PBEsol predicts that Hf$_3$ZrC$_2$N$_2$ (space group #6) (+1% uniaxial strain along [001], other dimensions held) has a mean NN distance of 2.279 Å, a shortest N nearest-neighbour distance of 2.275 Å and a longest N bond length in the first coordination shell of 2.330 Å.
LDA gives CdSiSb$_2$ (space group #156) (on the lattice of CdSiBi2) a mean NN distance of 2.684 Å and a ⟨d⟩ from the Sb site to its 4 NNs of 2.769 Å.
PBEsol gives Fe$_2$CoNiB$_4$ (space group #6) (+5.4% shear strain between [001] and [010]) a mean NN distance of 1.925 Å, a shortest B nearest-neighbour distance of 1.765 Å and a longest B bond length in the first coordination shell of 1.855 Å.
PBEsol gives BaLu$_2$Ti (space group #187) (on the lattice of BaLu2Zr) a mean NN distance of 3.182 Å and a ⟨d⟩ from the Ti site to its 12 NNs of 3.276 Å.
PBE gives a 2D sheet of TaPtS$_4$ (+4.5% biaxial strain in its plane) a mean NN distance of 2.460 Å, a height difference Δz between the highest and lowest atoms of 2.648 Å, a shortest S nearest-neighbour distance of 2.453 Å and a longest S bond length in the first coordination shell of 2.523 Å.
PBEsol predicts that Cs2PbGeBr6 (space group Fm-3m) (on the lattice of Cs2PbGeCl6) has a mean NN distance of 2.872 Å and a ⟨d⟩ from the Br site to its 2 NNs of 2.707 Å.
PBE predicts that TiSiC$_2$ (space group #186) (+1.6% biaxial strain in the (11-20) plane, other dimensions held) has a mean NN distance of 1.960 Å, a shortest Si nearest-neighbour distance of 1.938 Å and a longest Si bond length in the first coordination shell of 1.959 Å.
PBEsol gives cubic spinel ZnIn$_2$O$_4$ (+2% uniaxial strain along [110], other dimensions held) a mean NN distance of 2.083 Å, a shortest O nearest-neighbour distance of 2.034 Å and a longest O bond length in the first coordination shell of 2.199 Å.
PBEsol predicts that Na$_4$TiP$_2$O$_9$ (space group #67) (+2% uniaxial strain along [001], other dimensions held) has a mean NN distance of 1.782 Å, a shortest P nearest-neighbour distance of 1.528 Å and a longest P bond length in the first coordination shell of 1.578 Å.
LDA gives fluorite-type CoSi$_2$ (space group #225) (+1.6% biaxial strain in the (110) plane, other dimensions held) a mean NN distance of 2.309 Å, a shortest Co nearest-neighbour distance of 2.309 Å and a longest Co bond length in the first coordination shell of 2.319 Å.
r2SCAN predicts that InPO$_4$ (space group #152) (+3% shear strain between [1-100] and [11-20]) has a mean NN distance of 1.619 Å, a shortest In nearest-neighbour distance of 2.029 Å and a longest In bond length in the first coordination shell of 2.063 Å.
PBEsol predicts that a 2D sheet of MoSTe (+1.5% biaxial strain in its plane) has a mean NN distance of 2.515 Å, a height difference Δz between the highest and lowest atoms of 3.329 Å, a shortest Mo nearest-neighbour distance of 2.424 Å and a longest Mo bond length in the first coordination shell of 2.697 Å.
rev-vdW-DF2 gives AlB3N4 (space group Pm) (+2% uniaxial strain along [100], other dimensions held) a mean NN distance of 1.555 Å, a shortest Al nearest-neighbour distance of 1.833 Å and a longest Al bond length in the first coordination shell of 1.978 Å.
PBEsol gives WTiO$_4$ (space group #65) (+1.5% shear strain between [010] and [100]) a mean NN distance of 1.969 Å, a shortest W nearest-neighbour distance of 1.953 Å and a longest W bond length in the first coordination shell of 2.014 Å.
PBEsol gives Nb$_2$Mo$_2$CO$_3$ (space group #156) (on the lattice of Nb2Mo2CN3) a mean NN distance of 2.172 Å and a ⟨d⟩ from the O site to its 6 NNs of 2.208 Å.
PBE+D3(BJ) gives W$_2$Mo$_2$S$_7$Te (space group #156) (+2.25% biaxial strain in the (0001) plane, other dimensions held) a mean NN distance of 2.449 Å, a shortest W nearest-neighbour distance of 2.431 Å and a longest W bond length in the first coordination shell of 2.433 Å.
PBEsol gives BaSrZr$_2$O$_6$ (space group #38) (+1.5% uniaxial strain along [010], other dimensions held) a mean NN distance of 2.214 Å, a shortest Sr nearest-neighbour distance of 2.680 Å and a longest Sr bond length in the first coordination shell of 3.218 Å.
PBE gives ordered In$_{0.5}$Al$_{0.5}$N (space group #156) (on the lattice of GaAlN2) a mean NN distance of 1.887 Å and a ⟨d⟩ from the In site to its 4 NNs of 2.023 Å.
PBEsol predicts that MgBi$_2$TiO$_6$ (space group #148) (+1.5% biaxial strain in the (0001) plane, other dimensions held) has a mean NN distance of 2.073 Å and a shortest Bi nearest-neighbour distance of 2.402 Å.
PBE+D3(BJ) predicts that SbNbTe$_4$ (space group #187) (+2.4% uniaxial strain along [1-100], other dimensions held) has a mean NN distance of 2.910 Å, a shortest Nb nearest-neighbour distance of 2.802 Å and a longest Nb bond length in the first coordination shell of 2.818 Å.
PBE gives CaMn2As2 (space group P-3m1) (+2% biaxial strain in the (0001) plane, other dimensions held) a mean NN distance of 2.577 Å, a shortest Ca nearest-neighbour distance of 3.061 Å and a longest Ca bond length in the first coordination shell of 3.061 Å.
PBE gives CoCuSnBi (space group P3m1) (on the lattice of AuCuSnBi) a mean NN distance of 2.680 Å and a ⟨d⟩ from the Co site to its 8 NNs of 2.776 Å.
PBE+D3(BJ) predicts that AuGaI4 (space group C2/m) (at 3 GPa) (remark: doubtful) has a mean NN distance of 2.624 Å.
PBEsol gives a sheet of Cr2F3Cl3 (+2.4% uniaxial strain in its plane, at right angles to a shortest lattice vector, other dimensions held) a mean NN distance of 2.094 Å, a height difference Δz between the highest and lowest atoms of 2.328 Å, a shortest Cr nearest-neighbour distance of 1.964 Å and a longest Cr bond length in the first coordination shell of 1.971 Å.